[r2SCAN+rVV10] a-SiO2 with a surface OH coverage of 4.1 per nm², reaction [C4H10O2Si]H* + Ru(EtCp)2 → [C4H10O2Si]Ru(EtCp)* + EtCpH (Ru(EtCp)2 = bis(ethylcyclopentadienyl)ruthenium) at a full inhibitor layer of butyltrihydroxysilane (bound by Si(nBu)(OH)3 + H* → SiC4H11O2* + H2O; 2.8 per nm²), less one molecule per cell,, supercell area of 1.45 nm² (remark: an unconfirmed saddle; one patch of a glass that a learned potential made; the slab has a lower form): partial charge of the reacting O atom at the transition state from Bader analysis = -1.45 e, partial charge of the reacting H atom at the transition state from Bader analysis = 0.45 e, partial charge of the reacting Ru atom at the transition state from Bader analysis = 0.76 e, partial charge of the reacting C atom at the transition state from Bader analysis = -0.20 e